Ti2RhAl8 (No. 123) by r2SCAN meta-GGA => basal-plane resistivity due to electron-phonon scattering at 300 K 17.15 uOhm cm, e-ph resistivity at 300 K (I ∥ c) 34.03 uOhm cm, λ 0.361, conduction-electron mean free path at 300 K 9.107 nm